First-principles data

HSE06 hybrid DFT gives langasite-type Sr3Al3TaSi2O14 a calculated Eg (direct) of 6.46 eV. HSE06 hybrid DFT gives the thallium indium tungsten oxide TlInW2O8 (P-3m1) a calculated Eg (direct) of 5.80 eV and a calculated SOC-corrected band gap of 5.66 eV. HSE06 hybrid DFT predicts that Be3GePN5 (C2) has a calculated Eg (direct) of 4.60 eV and a calculated SOC-corrected band gap of 4.59 eV. HSE06 hybrid DFT gives CsCrGeSeS3 (R-3) a calculated Eg (direct) of 2.39 eV and a calculated SOC-corrected band gap of 2.35 eV. r²SCAN+rVV10 gives the copper aluminum tin phosphide CuAlSn2P4 (I-4) a calculated Eg (direct) of 1.05 eV. HSE06 hybrid DFT predicts that NbRuSb half-Heusler has a calculated Eg (direct) of 2.33 eV and a calculated SOC-corrected band gap of 1.00 eV. HSE06 hybrid DFT predicts that MgInSbTe (I212121) has a calculated Eg (direct) of 1.60 eV and a calculated SOC-corrected band gap of 1.39 eV. HSE06 hybrid DFT predicts that ZnCN2 (zinc cyanamide) (I-42d) has a calculated Eg (direct) of 5.24 eV, a crystallographic density Dx of 3.26 g/cm3 and an energy above the convex hull of competing phases of -85 meV per atom. HSE06 hybrid DFT predicts that Ba2CO4 (Pnma) has a calculated Eg (direct) of 6.06 eV. HSE06+D3 predicts that Cu2ClF3 (Cmc21) has a calculated Eg (direct) of 3.62 eV, a crystallographic density Dx of 4.28 g/cm3 and an energy above the convex hull of competing phases of 108 meV per atom. HSE06 hybrid DFT predicts that CaF2 (calcium fluoride) (Fm-3m) has a calculated Eg (direct) of 9.72 eV. As measured, it has a smallest direct gap of 11.7 eV (fluorite, single crystal, Γ15-Γ1 interband transition, above exciton peak, reflection spectra). HSE06 hybrid DFT predicts that the calcium copper fluoride CaCuF4 (I4/mcm) has a calculated Eg (direct) of 5.67 eV. DFT (PBEsol) predicts that the barium niobium oxide Ba2Nb2O7 (Cmc21) has a calculated Eg (direct) of 2.75 eV. HSE06 hybrid DFT predicts that InSb3Se6 (P21/m) has a calculated Eg (direct) of 0.64 eV and a calculated SOC-corrected band gap of 0.60 eV. r2SCAN meta-GGA predicts that NaSbO2 (sodium antimonite) (C2/c) has a calculated Eg (direct) of 2.53 eV. HSE06 hybrid DFT gives the scandium hafnium oxide Sc2HfO5 (C2/c) a calculated Eg (direct) of 5.95 eV.